* calcium nitride Ca8N5 (F-43m, cubic): r2SCAN meta-GGA 2p-projected electron count per N site in the occupied bands 4.8, occupied N 2p band center relative to the valence band maximum -0.94 eV
* C42H24N4 (P-1): r2SCAN+rVV10 shifted to the HSE06 gap direct-transition absorption coefficient α(589 nm) 26 per μm
* PbI2/Mo0.25W0.75S2 heterobilayer: HSE06 with a spin-orbit shift calculated band gap Eg of Mo0.25W0.75S2 2.048 eV, calculated band gap Eg of PbI2 2.450 eV
* intermetallic V2Fe (I4/mmm, tetragonal): r2SCAN + SOC anisotropy constant K 0.13 MJ/m³, magnetic anisotropy ΔE 0.010 meV per magnetic atom
* BiInO3(100) (Pna2_1) on top of KZnF3(110) (Pm-3m): r2SCAN+rVV10 with HSE06 band edges CBO (BiInO3 − KZnF3) -0.88 eV
* BaIrIn4 (Pmma), holes: HSE06 + SOC thermoelectric power (TEP) at 600 K with doping of 1e+18 per cubic centimetre 9 uV/K, thermoelectric power (TEP) at 600 K with doping of 1e+19 per cubic centimetre 9 uV/K, thermoelectric power (TEP) at 600 K with doping of 1e+20 per cubic centimetre 9 uV/K
* Ge/GaP0.625Sb0.375 heterojunction (substrate: Ge(110)): HSE06 + SOC (remark: this method failed a lab check: barrier for electrons) CBO (GaP0.625Sb0.375 − Ge) 0.327 eV
* francium cobalt chloride Fr2CoCl5 (I4mm, tetragonal): r2SCAN+U+rVV10 effective mass of holes in the a–b plane 3.0 mₑ, effective hole mass along the crystallographic c axis 1.6 mₑ